monoclinic Ba7PtAu4 (Cm); r2SCAN meta-GGA; atomic volume: 39.6 Å^3/atom
Mg6Rh5Zn (Immm); r2SCAN meta-GGA; bandwidth of hyperbolic dispersion: 0.00 eV; interband ε2 averaged over 800–2500 nm: 33